DFT results

We ran MACE-MPA-0 (machine-learned potential) on CuCo2Ni in Pmm2 (+2.25% shear strain between [100] and [001]) and found that its strain energy is 1.358 meV atom⁻¹ and its shear stress σs is 1.739 GPa.